the C11b MoSi₂ (112)[11̄0] symmetric tilt GB with Co on Mo sites (areal solute density 1.22 atoms/nm²) was studied in RPBE (remark: not checked against measurements), where its segregation energy from the same sort of site in bulk MoSi2 (negative if bound) (most stable site) equals -0.61 eV.